Calculated properties

crystal  case  functional  remark  (+1/-1) charge transition level below the CBM [eV]  (+1/-1) charge transition level above the VBM [eV]
N on O's site in amorphous Ga-Zn oxide (Ga:Zn = 2:1)  at an O site originally bonded to Ga at 1.81 Å, Ga at 1.88 Å, Zn at 1.99 Å  HISS  a learned potential made the glass; not checked against measurements, and a related check on crystals missed; one site in one model  1.80  2.47